{"formula": "monoclinic Zn2PbSnTe4", "sg": "P2/m", "xc": "GGA-PBEsol", "mean distance from Zn to its 6 nearest neighbours [Å]": 2.873}